DFT results

HSE12s run on FeRhNi2 [I4/mmm], (100) surface, 3.6 Å film finished: calculated energy band gap = 0.00 eV